{"formula": "BBr3 + SiH(CH3)3 → BHBr2 + SiBr(CH3)3 (gas-phase ligand exchange)", "xc": "ωB97M-V//ωB97X-D3(BJ)", "remark": "not checked against measurements", "enthalpy change of the reaction at 298 K [kJ mol⁻¹]": -50.4, "ΔG of reaction at 100 °C and 1 bar [kJ mol⁻¹]": -53.8, "ΔG of reaction at 200 °C and 1 bar [kJ mol⁻¹]": -54.7, "ΔG of reaction at 300 °C and 1 bar [kJ mol⁻¹]": -55.6, "ΔG of reaction at 400 °C and 1 bar [kJ mol⁻¹]": -56.6}
{"formula": "gas-phase reaction RuCl4 + HI → RuCl3I + HCl", "xc": "PW6B95-D3(BJ)//ωB97X-D3(BJ)", "remark": "the same calculation in ωB97M-V missed its lab check on transition metals' reaction enthalpies; a ground state's spin is unsure", "enthalpy change of the reaction at 298 K [kJ mol⁻¹]": -42.1}
{"formula": "abstraction reaction Ta(CH3)3Cl2 + CH3 → Ta(CH2)(CH3)2Cl2 + CH4 in the gas phase", "xc": "PW6B95-D3(BJ)//ωB97X-D3(BJ)", "remark": "the same calculation in ωB97M-V missed its lab check on transition metals' reaction enthalpies", "enthalpy change of the reaction at 298 K [kJ mol⁻¹]": -38.0}
{"formula": "gas-phase reaction GeCl(OCH3)3 + CH3OH → Ge(OCH3)4 + HCl", "xc": "PBE0-D3(BJ)//ωB97X-D3(BJ)", "enthalpy change of the reaction at 298 K [kJ mol⁻¹]": 37.4}
{"formula": "gas-phase protolysis SiH(N(CH3)2)3 + PH3 → CH3N(CH3)Si(N(CH3)2)(PH2)N(CH3)CH3 + H2", "xc": "PBE0-D3(BJ)//ωB97X-D3(BJ)", "enthalpy change of the reaction at 298 K [kJ mol⁻¹]": -14.6}
{"formula": "formation of IrH(CH3O)(acac)(cod) from Ir(acac)(cod) and CH3OH by gas-phase oxidative addition", "case": "acac: acetylacetonate, cod: 1,5-cyclooctadiene", "xc": "PW6B95-D3(BJ)//ωB97X-D3(BJ)", "remark": "the same calculation in ωB97M-V missed its lab check on transition metals' reaction enthalpies; a species has a lower, rearranged form", "enthalpy change of the reaction at 298 K [kJ mol⁻¹]": 43.3}
{"formula": "gas-phase oxidative addition Rh(EtCp)(CO) + PH3 → RhH(EtCp)(PH2)(CO)", "xc": "PBE0-D3(BJ)//ωB97X-D3(BJ)", "remark": "the same calculation in ωB97M-V missed its lab check on transition metals' reaction enthalpies", "enthalpy change of the reaction at 298 K [kJ mol⁻¹]": -181.0}
{"formula": "gas-phase reaction WHBr4 + H2 → WH2Br3 + HBr", "xc": "PBE0-D3(BJ)//ωB97X-D3(BJ)", "remark": "the same calculation in ωB97M-V missed its lab check on transition metals' reaction enthalpies; strong spin-orbit coupling is left out", "enthalpy change of the reaction at 298 K [kJ mol⁻¹]": 72.8}
{"formula": "gas-phase reaction TaH2Cl3 + H2 → TaH3Cl2 + HCl", "xc": "PBE0-D3(BJ)//ωB97X-D3(BJ)", "remark": "the same calculation in ωB97M-V missed its lab check on transition metals' reaction enthalpies", "enthalpy change of the reaction at 298 K [kJ mol⁻¹]": 138.2}